Task: estimate the r²SCAN result for F substituting for O in Ba2ScAuO6 (space group Fm-3m) (1 in 24).
Answer: unit-cell edge length a 8.221 Å, avg. dopant–NN distance (2 neighbors) 2.158 Å and change in average atomic volume 1.197 %

Task: estimate the r²SCAN result for Na substituting for Rh in Ti2Rh (space group I4/mmm) (1 in 9).
Answer: unit-cell edge length a 3.064 Å, c-axis length 9.883 Å, avg. dopant–NN distance (8 neighbors) 2.731 Å and change in average atomic volume 1.728 %

Task: estimate the r²SCAN result for In substituting for Al (site 1 of 7) in GaAl7N7As (space group Pm) (1 in 14).
Answer: unit-cell edge length a 5.230 Å, lattice parameter b 3.240 Å, c-axis length 11.30 Å, avg. dopant–NN distance (4 neighbors) 2.149 Å and change in average atomic volume 2.587 %

Q: What does r²SCAN give for the Sr(La) defect in LaF3 (space group P63/m) (1 out of 12)?
A: The unit-cell edge length a is 6.267 Å, the c-axis length is 3.888 Å, the avg. dopant–NN distance (9 neighbors) is 2.533 Å and the change in average atomic volume is 0.232 %.

Q: What does PBEsol give for the Fe(Ir) defect (next to 3 Ce and 6 Sn) in CeIrSn (space group P-62m) (1 out of 9)?
A: The unit-cell edge length a is 7.370 Å, the c-axis length is 4.013 Å, the avg. dopant–NN distance (9 neighbors) is 2.797 Å and the change in average atomic volume is -0.997 %.

Q: What does r²SCAN give for the In(Au) defect in Pt3Au (space group P4/mmm) (12.5% In-doped)?
A: The unit-cell edge length a is 2.807 Å, the c-axis length is 8.079 Å, the avg. dopant–NN distance (12 neighbors) is 2.850 Å and the change in average atomic volume is 0.323 %.

Q: What does HSE06 give for the Mg(W) defect in scheelite CaWO4 (1 out of 8)?
A: The unit-cell edge length a is 5.287 Å, the c-axis length is 11.45 Å, the avg. dopant–NN distance (4 neighbors) is 1.985 Å and the change in average atomic volume is 1.311 %.

Task: estimate the r²SCAN result for the Si(As) defect (next to 1 Al and 3 Ga) in Ga2Al2N3As (space group P1) (1 out of 4).
Answer: unit-cell edge length a 3.261 Å, lattice parameter b 5.936 Å, c-axis length 11.43 Å, avg. dopant–NN distance (4 neighbors) 2.257 Å and change in average atomic volume -0.853 %